Calculated properties

compound & space group & functional & net magnetic moment μ [μB/atom] \\
\hline
NaGaSn3 & Pnma & HSE06+D3 & 0.00 \\
La2RhCN2 & Immm & r2SCAN+rVV10 & 0.00 \\